According to r2SCAN + SOC, BRh₆Ti₂ (Fm3̄m) (structure optimized with r2SCAN) has a ballistic conductance per area (across the (001) plane) of 0.676 ×10¹⁵ S/m², a ballistic conductance per area (across the (110) plane) of 0.672 ×10¹⁵ S/m² and a ballistic conductance per area (across the (111) plane) of 0.697 ×10¹⁵ S/m².

At the DD-PBE0 on HSE06 geometries level, the point defect Ga(Hf) in ordered Hf₀.₅Zr₀.₅O₂ (Pc) (polar orthorhombic phase, Hf and Zr in alternate (001) planes, charge +1, spin 1, about C1 symmetry, nucleus: Zr with 7 O at 2.02 to 2.35 Å, 2.35 Å from the atom with the most spin) (remark: a lower, rearranged state exists; the isotropic part lacks core polarization) shows an axial ⁹¹Zr hyperfine coupling b (A∥ = a + 2b) of 0.21 MHz.

According to r2SCAN + Boltzmann transport with a constant mean free path, GaNiY (Pnma) (r2SCAN-relaxed structure, b < a < c) (remark: not checked against measurements) has a transverse orbital magnetoresistance Δρ/ρ (averaged over three axes, with field times mean free path at 100 T nm) of 2.2 %, a transverse orbital magnetoresistance Δρ/ρ (averaged over three axes, with field times mean free path at 1000 T nm) of 48 %, a longitudinal orbital magnetoresistance Δρ/ρ (averaged over three axes, with field times mean free path at 100 T nm) of 1.3 % and a longitudinal orbital magnetoresistance Δρ/ρ (averaged over three axes, with field times mean free path at 1000 T nm) of 25 %.

According to r2SCAN, heavily Si-doped ZnO (P6₃mc) at a doping level of 5.9×10²⁰ cm⁻³ (1.39% of Zn replaced) (periodic charge-neutral doping, pristine r2SCAN lattice constants, SOC not included) (remark: not checked against measurements) has a dopant scattering potential for electrons (rms matrix element times cell volume, between states 0.40 Å⁻¹ apart and 0.54 eV from the band edge) of 95 eV Å³.

At the RPBE//rev-vdW-DF2 level, NH₂ adsorbed on a (111) iridium surface already carrying 1.9 acetylacetonate groups per square nanometer (1.61 nm² cell, acac: acetylacetonate) (remark: the same calculation in rev-vdW-DF2 missed its lab check on clean surfaces) shows a formation energy (against NH3(g) and H2(g)) of 0.17 eV.

At the harmonic transition-state theory on r2SCAN+rVV10//rev-vdW-DF2 level, the reaction cyclo[CH(SiI2)CHCHCHCH]* → (Cp)* + SiI2* on Co/Si-terminated CoSi(100) (remark: the same calculation in rev-vdW-DF2 missed its lab check on barriers; a bond is so stretched that an adsorbate may be little more than its pieces; the barrier may be far too high, as the path may not begin at the reactant's lowest pose; the slab's lower magnetic state isn't used) shows a log10 of the forward rate constant in s⁻¹ (200 °C) of 0.6, a log10 of the forward rate constant in s⁻¹ (300 °C) of 2.9 and a log10 of the forward rate constant in s⁻¹ (400 °C) of 4.5.

According to r2SCAN+rVV10, a freestanding GaN thin film with (0001) orientation and 6 cation layers derived from the wurtzite structure (P63mc) (2×2 in-plane supercell, A = 35 Å², 3 OH⁻ added to the positive termination and an equal number of H⁺ to the negative one) (remark: not checked against measurements) has a mean bond length of N bound to 4 cations (at the polarization's positive face) of 1.95 Å, a mean Bader charge of N bound to 4 cations (at the polarization's positive face) of -1.60 e, a mean bond length of OH bound to 1 cation (at the polarization's positive face) of 1.84 Å, a mean Bader charge of OH bound to 1 cation (at the polarization's positive face) of -0.66 e, a mean bond length of OH bound to 2 cations (at the polarization's positive face) of 2.01 Å and a mean Bader charge of OH bound to 2 cations (at the polarization's positive face) of -0.63 e.

At the optB86b-vdW level, a bilayer of H-MoSTe (S-Mo-Te from the bottom) on WSe2 in AbA BaB stacking (sites lettered from the bottom, anions in capitals, strained to a common lattice) (remark: not checked against measurements) shows a valence band maximum relative to the vacuum above of -3.852 eV and a conduction band minimum relative to the vacuum above of -3.473 eV.

At the optB88-vdW//rev-vdW-DF2 level, the elementary step Al(C₂H₅)₂F* → Al(C₂H₅)F* + C₂H₅* on IrAl(110) with mixed Al/Ir termination (remark: this method puts whole depositions too far uphill) shows a reaction energy (each species adsorbed separately) of -0.29 eV.

At the rev-vdW-DF2 level, BF₂ on the (111) surface of molybdenum (remark: this method missed its lab check) shows a formation energy (against HF(g), BH3(g) and H2(g)) of -3.66 eV.

At the ωB97M(2)//PBE0-D3(BJ) level, the gas-phase reaction Ga(OH)2 → Ga(OH) + OH (remark: not checked against measurements) shows a bond dissociation enthalpy at 298 K of 213.0 kJ/mol.

At the CCSD(T)//ωB97X-D3(BJ) level, ZnCl(AsH₃)⁺ formation from gas-phase ZnCl₂(AsH₃) (e⁻ + ZnCl₂(AsH₃) → ZnCl(AsH₃)⁺ + Cl + 2e⁻) (remark: not checked against measurements) shows a thermochemical threshold energy at 0 K of 10.75 eV.

According to CCSD(T)//ωB97X-D3(BJ), the gas-phase ligand exchange MoF5 + Al(CH3)2Cl → MoClF4 + Al(CH3)2F (remark: not checked against measurements) has a reaction enthalpy at 298 K of -32.9 kJ/mol.

According to r2SCAN+rVV10, tetragonal (P42/nmc) HfO2 with Y on 3.12% of the cation sites, Sc on 3.12% of the cation sites and compensating vacancies on 1.56% of the O sites (stress-free, one quasi-random Hf30YScO63 cell) (remark: the tetragonal cell is distorted, and is tetragonal only on average) has an effective coordination number of Y of 7.6, a mean bond length of Y of 2.317 Å, an effective coordination number of Hf of 6.6, a mean bond length of Hf of 2.134 Å, an effective coordination number of Sc of 5.6 and a mean bond length of Sc of 2.116 Å.

According to PBEsol ΔSCF on r2SCAN+rVV10 geometries, a surface O atom (bonded to H and Si, and to Hf of the adsorbate; 0.2 Å below the adsorbate-free surface's top heavy atom) beside the adsorbed product of the step B-O-H* + Hf(NMe2)4 → B-O-Hf(NMe2)3* + HNMe2 (earlier: BCl3 binds at O-H and loses Cl as HCl, then H2O replaces the grafted group's Cl with OH, releasing HCl (twice)) on (101) surface of α-cristobalite SiO₂ with a single-silanol density of 4.9 nm⁻² (at a coverage of 0.61/nm²) (remark: its lab check passed, but had no case like this; the product may have lower forms) has a core-level O 1s binding energy (from the vacuum level of the adsorbate-free surface, calibrated to one measured line) of 538.55 eV and a core-level O 1s binding-energy shift (relative to the substrate's own line) of 0.61 eV.

According to LAK, CGaNb₂ MAX phase (P6₃/mmc) (structure optimized with r2SCAN) has a mean Fermi velocity of 5.85 ×10⁵ m/s.